Computed values

| formula | space group | case | method | remark | formation energy [eV] |
|---|---|---|---|---|---|
| hexagonal YScB4 (yttrium scandium boride) | P6/mmm | neutral yttrium antisite on the scandium site, 24-atom cell, from the pure elements | HSE06 | doubtful: it includes the strain energy of another functional's geometry | 1.07 |
| tetragonal MgNiSi (magnesium nickel silicide) | P4/nmm | neutral silicon antisite on the magnesium site, 48-atom cell, from the pure elements | HSE06 | doubtful: it includes the strain energy of another functional's geometry | 0.81 |
| C15 YbAl2 | - | neutral vacancy on the aluminum sublattice, 24-atom cell, Yb-rich | r²SCAN | - | 1.08 |
| tetragonal AgCu2 intermetallic | I4/mmm | neutral vacancy on the silver sublattice, 27-atom cell, Cu-rich | BEEF-vdW | doubtful: it includes the strain energy of another functional's geometry | 0.75 |
| cubic ordered Mg0.75Cd0.25Se | P-43m | neutral vacancy on the cadmium sublattice, 32-atom cell, from the pure elements | LDA | doubtful: it includes the strain energy of another functional's geometry | 4.13 |
| CdSbO3 | R3 | neutral Cd vacancy (site 2 of 2), 30-atom cell, from the pure elements | r²SCAN+rVV10 | doubtful: it includes the strain energy of another functional's geometry | 1.71 |
| orthorhombic Nb2Mo3Si10 (niobium molybdenum silicide) | Fmmm | neutral silicon antisite on the molybdenum site (site 1 of 2), 45-atom cell, from the pure elements | PBEsol | - | 3.79 |
| YMnSi | Pnma | neutral Mn interstitial, 24-atom cell, from the pure elements | r²SCAN+rVV10 | doubtful: it includes the strain energy of another functional's geometry | 2.58 |
| YPd3Au4 | C2/m | neutral Y-on-Pd antisite (next to 8 Au and 4 Pd), 32-atom cell, from the pure elements | r²SCAN+SOC | doubtful: it includes the strain energy of another functional's geometry | -2.52 |
| trigonal SnGe14C | P3m1 | neutral vacancy on the tin sublattice, 64-atom cell, from the pure elements | HSE06 | doubtful: it includes the strain energy of another functional's geometry | 1.89 |
| rhombohedral KNa2Ag3P2 (potassium sodium silver phosphide) | R-3m | neutral vacancy on the potassium sublattice, 32-atom cell, from the pure elements | r²SCAN | - | 2.00 |
| MnIrPt2 | P4/mmm | neutral Mn-on-Ir antisite, 32-atom cell, from the pure elements | HSE06 | doubtful: it includes the strain energy of another functional's geometry | -1.09 |
| HfZrGe2O8 | Pm | neutral H interstitial, 24-atom cell, from the pure elements | HSE06 | doubtful: it includes the strain energy of another functional's geometry | 1.58 |
| In4NP3 | Pmm2 | neutral In vacancy (next to 1 N), 32-atom cell, from the pure elements | N12 | doubtful: it includes the strain energy of another functional's geometry | 4.51 |
| tetragonal La2NiIn10 intermetallic | I4/mmm | neutral indium antisite on the lanthanum site, 26-atom cell, from the pure elements | r²SCAN+SOC | doubtful | 2.35 |
| Zn6S5Se | C2 | neutral Se interstitial, 36-atom cell, from the pure elements | PBEsol | - | 2.66 |
| orthorhombic ordered GaP0.75As0.25 | P2221 | neutral vacancy on the phosphorus sublattice (site 1 of 3), 32-atom cell, from the pure elements | mBEEF | doubtful: it includes the strain energy of another functional's geometry | 3.74 |
| MgZrNb2O8 | C2 | neutral Mg-on-Nb antisite (site 2 of 2), 24-atom cell, from the pure elements | PBEsol | - | 8.04 |
| trigonal RbHgTlCl6 (rubidium mercury thallium chloride) | P312 | neutral oxygen in an interstitial position, 27-atom cell, from the pure elements | HSE06 | doubtful: it includes the strain energy of another functional's geometry | 0.91 |
| TiTaFeCo | F-43m | neutral Ta vacancy, 32-atom cell, from the pure elements | SevenNet-0 (machine-learned potential) | - | 2.00 |
| tetragonal ordered InP0.25As0.25Sb0.5 | I-42m | neutral arsenic self-interstitial, 32-atom cell, from the pure elements | r²SCAN | doubtful | 2.15 |
| triclinic ordered Sn0.4Ge0.2Si0.4 | P1 | neutral vacancy on the silicon sublattice (site 3 of 4), 30-atom cell, from the pure elements | HSE06 | doubtful: it includes the strain energy of another functional's geometry | 3.10 |
| IrNiCu2Al4 | Cmm2 | neutral Ir-on-Cu antisite, 32-atom cell, from the pure elements | PBEsol | - | -1.28 |
| monoclinic Zr8C3N4 | C2/m | neutral vacancy on the carbon sublattice (site 1 of 2), 30-atom cell, from the pure elements | HSE06 | doubtful: it includes the strain energy of another functional's geometry | 2.12 |
| rhombohedral LaPdAuAg intermetallic | R3m | neutral vacancy on the palladium sublattice, 32-atom cell, from the pure elements | r²SCAN+SOC | doubtful: it includes the strain energy of another functional's geometry | 0.83 |
| trigonal Hf3PtCu2Zn3 intermetallic | P31m | neutral platinum antisite on the zinc site, 27-atom cell, from the pure elements | r²SCAN | - | -1.06 |
| orthorhombic HfNbN2 (hafnium niobium nitride) | Pbcm | neutral vacancy on the hafnium sublattice, 32-atom cell, from the pure elements | PET-MAD-S 1.6 (machine-learned potential) | - | 3.68 |
| triclinic Na2S2O7 | P-1 | neutral vacancy on the oxygen sublattice (site 2 of 7), 44-atom cell, from the pure elements | r²SCAN | - | 2.63 |
| monoclinic ordered Sn0.25Ge0.75Te | Pm | neutral vacancy on the germanium sublattice (site 3 of 3), 32-atom cell, from the pure elements | r²SCAN+rVV10 | - | 0.23 |
| orthorhombic Cd6Se5Te | Pmm2 | neutral tellurium antisite on the selenium site (site 2 of 3), 24-atom cell, from the pure elements | TM | doubtful: it includes the strain energy of another functional's geometry | 0.42 |
| GaAlS3 (gallium aluminum sulfide) | - | neutral gallium antisite on the aluminum site in a sheet, 20-atom cell, from the pure elements | HSE06 | - | 1.43 |
| rhombohedral Y8As3Te4Se | R-3m | neutral vacancy on the arsenic sublattice, 32-atom cell, from the pure elements | r²SCAN-L | doubtful: it includes the strain energy of another functional's geometry | 4.37 |